According to r2SCAN meta-GGA, a Zn atom (bonded to 4 O; to 5 O without the defect; 2.18 Å from the defect) at an O vacancy (charge 0; the missing O was bonded to 1 In, 1 Ga and 2 Zn; nearest metals In at 1.9 Å, Zn at 2.0 Å, Zn at 2.2 Å, Ga at 2.3 Å and Zn at 3.6 Å) in amorphous InGaZnO4 of low density (5.53 g/cm³) (remark: such values missed their lab check; a learned potential made the glass; the sign means little, as η is near 1) has a quadrupole coupling C_Q of ⁶⁷Zn of -14.5 MHz and a field-gradient asymmetry η of 0.92.
At the LAK on r2SCAN geometries level, a Zn atom (bonded to 4 O; 2.36 Å from the defect) at interstitial H (charge +1; as a hydroxyl; nearest metals Zn at 2.4 Å, Zn at 2.5 Å, Zn at 2.5 Å, Zn at 2.5 Å and In at 2.6 Å) in amorphous In-Zn-O with In:Zn = 1:3 (remark: such values missed their lab check; a learned potential made the glass) shows a quadrupole coupling C_Q of ⁶⁷Zn of -25.8 MHz.
At the HSE06 on r2SCAN geometries level, a Zn atom (bonded to 3 O and 1 H; to 4 O without the defect; 1.73 Å from the defect) at an O vacancy holding two H (charge +2; as one H on metal and a hydroxyl; the missing O was bonded to 1 In, 1 Ga and 2 Zn; nearest metals Zn at 1.8 Å, Zn at 2.0 Å, Ga at 2.2 Å, In at 2.9 Å and Zn at 3.3 Å) in amorphous phase of In-Ga-Zn-O with 2:1:2 cation stoichiometry (remark: such values missed their lab check; a learned potential made the glass) shows a quadrupole coupling C_Q of ⁶⁷Zn of 10.7 MHz.
According to LAK on r2SCAN geometries, a Zn atom (bonded to 4 O and 1 H; to 5 O without the defect; 1.62 Å from the defect) at an O vacancy holding one H (charge -1; as H on metal; the missing O was bonded to 1 Ga and 2 Zn; nearest metals Zn at 1.6 Å, Zn at 1.9 Å, Ga at 2.0 Å, Zn at 2.9 Å and Ga at 3.3 Å) in amorphous phase of In-Ga-Zn-O with 1:1:2 cation stoichiometry (remark: such values missed their lab check; a learned potential made the glass; it may ionize in a larger cell; metals trap two of the electrons, and in HSE06 such forms are almost never as stable as charge +1) has a quadrupole coupling C_Q of ⁶⁷Zn of 13.8 MHz.
According to LAK on r2SCAN geometries, a Zn atom (bonded to 3 O; 2.47 Å from the defect) at interstitial H (charge +1; as a hydroxyl; nearest metals Zn at 2.4 Å, Zn at 2.5 Å, Zn at 2.5 Å, Zn at 2.6 Å and Ga at 2.8 Å) in amorphous phase of In-Ga-Zn-O with 1:3:6 cation stoichiometry (remark: such values missed their lab check; a learned potential made the glass) has a quadrupole coupling C_Q of ⁶⁷Zn of 52.4 MHz.
At the r2SCAN meta-GGA level, a Zn atom (bonded to 4 O; 3.66 Å from the defect) at interstitial H (charge -1; as a hydroxyl; nearest metals Zn at 2.3 Å, Zn at 2.4 Å, Ga at 2.5 Å, Zn at 2.5 Å and Zn at 2.6 Å) in amorphous Ga-Zn-O with Ga:Zn = 1:5 (remark: such values missed their lab check; a learned potential made the glass; it may ionize in a larger cell; metals trap two of the electrons, and in HSE06 such forms are almost never as stable as charge +1; includes a lasting rearrangement of the glass) shows a quadrupole coupling C_Q of ⁶⁷Zn of 29.2 MHz and a field-gradient asymmetry η of 0.34.
At the LAK on r2SCAN geometries level, a Zn atom (bonded to 3 O and 1 H; to 4 O without the defect; 2.07 Å from the defect) at an O vacancy holding one H (charge +1; as H on metal; the missing O was bonded to 2 In and 1 Zn; nearest metals In at 2.0 Å, Zn at 2.1 Å, In at 2.1 Å, Ga at 3.5 Å and In at 3.5 Å) in amorphous In-Ga-Zn oxide (In:Ga:Zn = 4:2:3) (remark: such values missed their lab check; a learned potential made the glass) shows a quadrupole coupling C_Q of ⁶⁷Zn of 53.8 MHz.
At the LAK on r2SCAN geometries level, a Zn atom (bonded to 4 O; to 5 O without the defect; 3.11 Å from the defect) at interstitial H (charge -1; as H on metal; nearest metals Zn at 1.7 Å, In at 1.8 Å, Zn at 2.6 Å, Zn at 3.1 Å and Ga at 3.2 Å) in amorphous phase of In-Ga-Zn-O with 5:1:3 cation stoichiometry (remark: such values missed their lab check; a learned potential made the glass; usually not the lowest form at this charge) shows a quadrupole coupling C_Q of ⁶⁷Zn of -18.5 MHz.